Simulation summary

compound  space group  functional  Pt–neighbour distance averaged over the 5 closest atoms [Å]
Sr$_2$FePtSn$_6$  Amm2  GGA-PBEsol  2.649